Computed values

crystal & space group & theory & a-axis lattice thermal conductivity at room temperature (BTE, HSE06) [W/m-K] & lattice thermal conductivity along the b axis at room temperature from the Boltzmann transport equation with HSE06 [W/m-K] & κ$_L$,c (300 K, BTE, HSE06) [W/m-K] & HSE06 BTE mean free path Λ$_{50}$ at 50% thermal conductivity accumulation at room temperature [nm] & mean phonon thermal conductivity κ$_{ph}$ at room temperature for isotopically pure material (Boltzmann transport, HSE06) [W/m-K] & HSE06-BTE ratio of four-phonon to total scattering for heat-conducting modes at room temperature [%] \\
\hline
MgP$_2$ & Pna2$_1$ & DFT-HSE06 & 11.73 & 13.11 & 16.14 & 134.0 & 13.81 & 7.1 \\
lithium aluminum ditelluride & I-42d & DFT-HSE06 & 6.65 & 6.65 & 8.84 & 139.1 & 7.66 & 14.5 \\